Computed values

MgSiO3 ilmenite (11-20), 4.7 Å film by r²SCAN => surface energy σ 1.45 J m⁻²
InAlO3 (11-20) (R3c, rhombohedral), 7.8 Å film by GGA-PBE => surface energy σ 1.19 J m⁻²
chalcopyrite BeSnAs2 (110), 7.9 Å film by GGA-PBEsol => surface energy σ 0.84 J m⁻²
Cu5Al (100) (C2/m, monoclinic), 19.0 Å film by EAM (force field) => surface energy σ 1.30 J m⁻²
ferroelectric orthorhombic ZrO2 (100), 10.5 Å film by MACE-MPA-0 (machine-learned potential) => surface energy σ 0.96 J m⁻² [measured: ZrO2 (monoclinic, P21/c): mean surface energy = 3.4 J/m² (surface enthalpy, anhydrous surface, averaged over facets, calorimetry on nanoparticles)]
Pt3NiSi4 (010) (P2_1/m, monoclinic), 3.5 Å film by SevenNet-0 (machine-learned potential) => surface energy σ 0.95 J m⁻²
ZrTi2NbN4 (R3m), (11-20) surface, 7.7 Å film by MACE-MPA-0 (machine-learned potential) => surface energy σ 2.17 J m⁻²
Ti5VC6 (010) (C2/m, monoclinic), 4.5 Å film by GGA-PBE (remark: doubtful: it includes the strain energy of another functional's geometry) => surface energy σ 3.71 J m⁻²